First-principles data

r2SCAN+rVV10 run on LaSrSbTe in P4/mmm, no. 123, face: (0 0 1) finished: A({001})/A_total from the Wulff construction = 34 %
DFT (r2SCAN) run on SnPd6Ca in Fm-3m, no. 225 finished: formation energy ΔEcp relative to the most competing phases = 5 meV atom⁻¹, total density of states (TDOS) at EF = 0.60 per eV per atom
PBEsol run on Si: silicon with 1 C, 1 N and 2 H added, and 1 Si removed, in charge state −1, structure aae5ee finished: energy change from the start = -1.08 eV
DFT (r2SCAN) run on Bi2Pd3P in Cmc2_1, no. 36 finished: calculated density = 10.74 g/cc, formation energy ΔEcp relative to the most competing phases = 42 meV atom⁻¹, energy of cohesion = 3.70 eV/atom, total density of states (TDOS) at EF = 0.37 per eV per atom